DFT results

V_Pt^{×} (site 1 of 4) in monoclinic Pt4SiGe3 in Pm (32-atom cell, from the pure elements) was studied in PET-OMAD-S (machine-learned potential), where its energy of formation equals 1.35 eV.